DFT results

Q: What does r2SCAN+rVV10 give for ThPtBiH (F-43m)?
A: The theoretical density is 13.31 g/cm3, the signed distance to the hull of all other phases (positive above) is 190 meV atom⁻¹, the cohesive energy of the solid is 5.01 eV atom⁻¹ and the D(EF) is 0.05 per eV per atom.

Task: estimate the r²SCAN result for Ba2Ti2SiO8 (Cm).
Answer: theoretical density 4.30 g/cm3, signed distance to the hull of all other phases (positive above) 54 meV atom⁻¹ and cohesive energy of the solid 6.43 eV atom⁻¹

Task: estimate the r2SCAN+D4 result for Cu3AuI4 (P-43m).
Answer: theoretical density 6.54 g/cm3 and signed distance to the hull of all other phases (positive above) 102 meV atom⁻¹

Q: What does r²SCAN give for Rb7CaLu6F27 (Immm)?
A: The theoretical density is 4.51 g/cm3.

Q: What does r²SCAN give for Lu3S4 (I4/mmm)?
A: The theoretical density is 7.10 g/cm3, the signed distance to the hull of all other phases (positive above) is 33 meV atom⁻¹, the cohesive energy of the solid is 5.79 eV atom⁻¹ and the D(EF) is 0.21 per eV per atom.

Task: estimate the r²SCAN result for ThRe2Ge2 (I4/mmm).
Answer: theoretical density 13.31 g/cm3, cohesive energy of the solid 5.99 eV atom⁻¹ and D(EF) 0.896 per eV per atom

Q: What does r2SCAN+rVV10 give for BaBiPo3 (P21/m) (no spin)?
A: The theoretical density is 8.34 g/cm3, the cohesive energy of the solid is 3.22 eV atom⁻¹ and the D(EF) is 0.256 per eV per atom.

Q: What does r2SCAN+D4 give for SbOBr (Pnma)?
A: The theoretical density is 4.64 g/cm3 and the signed distance to the hull of all other phases (positive above) is 29 meV atom⁻¹.

Q: What does r²SCAN give for SmAsO4 (I41/a)?
A: The theoretical density is 6.52 g/cm3 and the signed distance to the hull of all other phases (positive above) is -262 meV atom⁻¹.

Q: What does r2SCAN+rVV10 give for rhombohedral NdOF?
A: The theoretical density is 6.71 g/cm3 and the signed distance to the hull of all other phases (positive above) is -54 meV atom⁻¹.
Measurements on NdOF (phase not stated) find a density of 6.69 g/cm³.

Task: estimate the r²SCAN result for CuMn2InS4 (Pm).
Answer: theoretical density 4.05 g/cm3, signed distance to the hull of all other phases (positive above) 31 meV atom⁻¹ and cohesive energy of the solid 3.92 eV atom⁻¹

Task: estimate the r²SCAN result for MoGeSi (P4/nmm).
Answer: theoretical density 7.26 g/cm3, cohesive energy of the solid 5.04 eV atom⁻¹ and D(EF) 0.117 per eV per atom

Q: What does vdW-DF-cx give for Tl2(OH)Cl (P21/m)?
A: The theoretical density is 7.35 g/cm3.

Task: estimate the r²SCAN result for Sr3Sn2O3Te3 (R3m).
Answer: theoretical density 5.37 g/cm3, signed distance to the hull of all other phases (positive above) 65 meV atom⁻¹ and cohesive energy of the solid 4.33 eV atom⁻¹

Task: estimate the r2SCAN+rVV10 result for Rb2H2TeSe (C2/m).
Answer: theoretical density 3.88 g/cm3, signed distance to the hull of all other phases (positive above) 29 meV atom⁻¹ and cohesive energy of the solid 2.66 eV atom⁻¹

Q: What does r2SCAN+rVV10 give for CuAlGeSe4 (I-4)?
A: The theoretical density is 4.95 g/cm3, the signed distance to the hull of all other phases (positive above) is -13 meV atom⁻¹ and the cohesive energy of the solid is 3.81 eV atom⁻¹.
Experiment gives CuAlGeSe4 (tetragonal) a density of 4.75 g/cm³ (experimental density).

Q: What does r²SCAN give for AgTh3AsO5 (P4/nmm)?
A: The theoretical density is 9.88 g/cm3, the signed distance to the hull of all other phases (positive above) is 2 meV atom⁻¹ and the cohesive energy of the solid is 7.11 eV atom⁻¹.

Q: What does r2SCAN+rVV10 give for Ni2TaTe3 (P21/m)?
A: The theoretical density is 8.93 g/cm3, the signed distance to the hull of all other phases (positive above) is 108 meV atom⁻¹, the cohesive energy of the solid is 4.55 eV atom⁻¹ and the D(EF) is 0.55 per eV per atom.

Task: estimate the rev-vdW-DF2 result for KNbO2 (P-6m2).
Answer: theoretical density 5.40 g/cm3 and signed distance to the hull of all other phases (positive above) 7 meV atom⁻¹

Q: What does PBE give for La2RuAl3 (R-3m)?
A: The theoretical density is 6.06 g/cm3, the signed distance to the hull of all other phases (positive above) is 53 meV atom⁻¹, the cohesive energy of the solid is 4.71 eV atom⁻¹ and the D(EF) is 0.75 per eV per atom.

Task: estimate the r2SCAN+rVV10 result for Li2ZnI4 (I-4).
Answer: theoretical density 4.14 g/cm3 and cohesive energy of the solid 2.60 eV atom⁻¹

Q: What does r2SCAN+rVV10 give for KZrSnF7 (Cmcm)?
A: The theoretical density is 3.66 g/cm3, the signed distance to the hull of all other phases (positive above) is 90 meV atom⁻¹ and the cohesive energy of the solid is 5.02 eV atom⁻¹.

Q: What does r²SCAN give for Sb5Te4 (P-3m1)?
A: The theoretical density is 6.40 g/cm3, the signed distance to the hull of all other phases (positive above) is 63 meV atom⁻¹, the cohesive energy of the solid is 2.45 eV atom⁻¹ and the D(EF) is 0.48 per eV per atom.

Q: What does PBEsol give for LiNi2P2 (I4/mmm)?
A: The theoretical density is 4.90 g/cm3 and the D(EF) is 0.49 per eV per atom.